Q: What does HSE06 give for LuZnPO (R-3m) (+2.4% strain along [0001], no Poisson relaxation)?
A: The mean NN distance is 2.297 Å, the d_min(O–first shell) is 2.235 Å and the distance from oxygen to the furthest atom in its first coordination sphere is 2.288 Å.

Task: estimate the r2SCAN result for In5AlP4Sb2 (Cm) (+1% uniaxial strain along [010], other dimensions held).
Answer: mean NN distance 2.552 Å, d_min(Sb–first shell) 2.638 Å and distance from antimony to the furthest atom in its first coordination sphere 2.837 Å

Q: What does r2SCAN give for Pt3Cu4 (R3m) (+2% biaxial strain in the (0001) plane, other dimensions held)?
A: The mean NN distance is 2.600 Å, the d_min(Pt–first shell) is 2.645 Å and the distance from platinum to the furthest atom in its first coordination sphere is 2.917 Å.

Task: estimate the PBEsol result for HfVCr2N2 (Amm2) (in the HfVMo2N2 lattice).
Answer: mean NN distance 2.019 Å and average nearest-neighbor distance at the 3-coordinate Cr site 2.078 Å

Task: estimate the PBEsol result for Rb3CrO8 (I-42m) (on the lattice of K3CrO8).
Answer: mean NN distance 1.781 Å and mean first-shell distance ⟨R⟩ for the Rb site 2.882 Å

Q: What does r2SCAN give for Hf3TiCr2Si4 (Amm2) (+2% uniaxial strain along [100], other dimensions held)?
A: The mean NN distance is 2.494 Å, the d_min(Ti–first shell) is 2.548 Å and the distance from titanium to the furthest atom in its first coordination sphere is 2.698 Å.

Q: What does PBEsol give for CsKNaAs (P-3m1) (in the CsKNaP lattice)?
A: The mean NN distance is 3.249 Å and the average nearest-neighbor distance at the 3-coordinate As site is 2.995 Å.

Task: estimate the HSE06+D3 result for α-perfluoromethane.
Answer: mean NN distance 1.326 Å and ∠(a, c) of the conventional cell 119.3 deg

Q: What does r2SCAN give for CsHgNO3Cl2 (P63/mmc) (biaxially strained by +1% in the (10-10) plane, cell otherwise fixed)?
A: The mean NN distance is 1.935 Å, the d_min(Cl–first shell) is 2.315 Å and the distance from chlorine to the furthest atom in its first coordination sphere is 2.315 Å.

Q: What does r2SCAN give for ordered Li4Sn0.5Ge0.5O4 (Amm2) (shear strain of +1.5% between the [010] and [001] directions)?
A: The mean NN distance is 1.880 Å, the d_min(Ge–first shell) is 1.771 Å and the distance from germanium to the furthest atom in its first coordination sphere is 1.783 Å.

Q: What does PBEsol give for ordered Mn2FeIn0.5Ga0.5 (Pmmm) (in the Mn4Fe2AlGa lattice)?
A: The mean NN distance is 2.433 Å and the average nearest-neighbor distance at the 12-coordinate In site is 2.601 Å.

Task: estimate the r2SCAN result for Cs2ZnS2 (Ibam) (on the lattice of Rb2ZnS2).
Answer: mean NN distance 2.758 Å and average nearest-neighbor distance at the 10-coordinate Cs site 3.539 Å

Q: What does HSE06 give for K3Na2AuO2Te (P-4m2) (biaxially strained by +2% in the (001) plane, cell otherwise fixed)?
A: The mean NN distance is 2.509 Å, the d_min(O–first shell) is 1.997 Å and the distance from oxygen to the furthest atom in its first coordination sphere is 1.997 Å.

Q: What does HSE06 give for CsRb4CuSb2 (R-3m) (shear strain of +1.5% between the [0001] and [1-100] directions)?
A: The mean NN distance is 3.285 Å, the d_min(Cu–first shell) is 2.510 Å and the distance from copper to the furthest atom in its first coordination sphere is 2.510 Å.

Task: estimate the r2SCAN+D3(BJ) result for LuInS3 (Cmc21) (in the ScInS3 lattice).
Answer: mean NN distance 2.469 Å and average nearest-neighbor distance at the 6-coordinate Lu site 2.652 Å

Task: estimate the r2SCAN+D3(BJ) result for Ti2ZrSe4Te2 (P-3m1) (in the Hf2ZrSe4Te2 lattice).
Answer: mean NN distance 2.671 Å and average nearest-neighbor distance at the 6-coordinate Ti site 2.699 Å

Task: estimate the r2SCAN result for Hf3SiC (Cmcm) (biaxially strained by -2.4% in the (001) plane, cell otherwise fixed).
Answer: mean NN distance 2.330 Å, d_min(Hf–first shell) 2.243 Å and distance from hafnium to the furthest atom in its first coordination sphere 2.244 Å

Q: What does r2SCAN give for Ba5Hf4O13 (I4/mmm) (+2% strain along [001], no Poisson relaxation)?
A: The mean NN distance is 2.268 Å, the d_min(Hf–first shell) is 2.081 Å and the distance from hafnium to the furthest atom in its first coordination sphere is 2.143 Å.

Q: What does r2SCAN give for a 2D sheet of gallium sesquitelluride?
A: The mean NN distance is 2.617 Å, the thickness excluding van der Waals radii is 4.595 Å, the cell parameter a is 4.023 Å, the b is 11.05 Å and the mean first-shell distance ⟨R⟩ for the Ga site is 2.857 Å.

Task: estimate the PBEsol result for CaMn2Sn2 (Fmmm) (in the CaAg2Sn2 lattice).
Answer: mean NN distance 2.841 Å and average nearest-neighbor distance at the 4-coordinate Mn site 2.673 Å

Task: estimate the HSE06 result for PbSnO3 (I4/mcm) (+1.5% biaxial strain in the (001) plane, other dimensions held).
Answer: mean NN distance 2.190 Å, d_min(Pb–first shell) 2.659 Å and distance from lead to the furthest atom in its first coordination sphere 2.896 Å

Q: What does PBEsol give for TiVGe (P-62m) (in the TiCoGe lattice)?
A: The mean NN distance is 2.428 Å and the average nearest-neighbor distance at the 12-coordinate V site is 2.639 Å.

Q: What does HSE06 give for Zn3SeTe2 (C222) (biaxially strained by +1.5% in the (001) plane, cell otherwise fixed)?
A: The mean NN distance is 2.635 Å, the d_min(Zn–first shell) is 2.579 Å and the distance from zinc to the furthest atom in its first coordination sphere is 2.712 Å.

Task: estimate the r2SCAN result for Rh5Al3 (Cmmm) (in the Pd5Al3 lattice).
Answer: mean NN distance 2.617 Å and mean first-shell distance ⟨R⟩ for the Rh site 2.753 Å

Q: What does r2SCAN give for Ir3Ge7-type trimolybdenum heptaantimonide (+2% strain along [001], no Poisson relaxation)?
A: The mean NN distance is 2.827 Å, the d_min(Mo–first shell) is 2.814 Å and the distance from molybdenum to the furthest atom in its first coordination sphere is 3.127 Å.

Q: What does r2SCAN give for Zr3Ta5N8 (Amm2) (in the Ta5Nb3N8 lattice)?
A: The mean NN distance is 2.193 Å and the average nearest-neighbor distance at the 6-coordinate Zr site is 2.223 Å.

Task: estimate the r2SCAN result for SrNiRuGe2 (I-4m2) (biaxially strained by +1.6% in the (100) plane, cell otherwise fixed).
Answer: mean NN distance 2.584 Å, d_min(Sr–first shell) 3.307 Å and distance from strontium to the furthest atom in its first coordination sphere 3.525 Å

Q: What does r2SCAN give for A15 V3Ge (shear strain of +2.25% between the [001] and [110] directions)?
A: The mean NN distance is 2.438 Å, the d_min(Ge–first shell) is 2.647 Å and the distance from germanium to the furthest atom in its first coordination sphere is 2.649 Å.

Q: What does r2SCAN give for In4SrAs2 (R-3m) (on the lattice of Li4SrAs2)?
A: The mean NN distance is 2.715 Å and the mean first-shell distance ⟨R⟩ for the In site is 2.925 Å.

Task: estimate the r2SCAN result for KMoOsO6 (P312) (in the KCrOsO6 lattice).
Answer: mean NN distance 2.005 Å

Q: What does PBEsol give for Fe2In3 (P-3m1) (biaxially strained by +2% in the (0001) plane, cell otherwise fixed)?
A: The mean NN distance is 2.584 Å, the d_min(In–first shell) is 2.563 Å and the distance from indium to the furthest atom in its first coordination sphere is 3.303 Å.

Q: What does r2SCAN give for Mg3Y2Co2 (C2/m) (biaxially strained by +4.5% in the (010) plane, cell otherwise fixed)?
A: The mean NN distance is 2.657 Å, the d_min(Y–first shell) is 2.908 Å and the distance from yttrium to the furthest atom in its first coordination sphere is 3.916 Å.